First-principles data

At the HSE06 hybrid DFT level, Cd4AuAl(BF4)4F12 (space group P-1) shows a calculated band gap of 3.62 eV.
According to HSE06 hybrid DFT, BiAl₂Se₄ (space group P4/nnc) has a calculated band gap of 3.02 eV.
At the HSE06 hybrid DFT level, pyroxene NaMnGe₂O₆ shows a calculated band gap of 2.78 eV.
According to HSE06 hybrid DFT, MgInAlSnSb₄ (space group P222) has a calculated band gap of 0.28 eV.
At the HSE06 hybrid DFT level, La3ThW6O24 (space group P-1) shows a calculated band gap of 2.26 eV.
At the HSE06 hybrid DFT level, SrCa2SnTe4 (space group P4/mmm) shows a calculated band gap of 0.82 eV.
At the HSE06 hybrid DFT level, phenakite-type Be₂GeO₄ shows a calculated band gap of 6.22 eV.
According to HSE06 hybrid DFT, CsRbCu2TiSnO6 (space group P21/m) has a calculated band gap of 2.52 eV.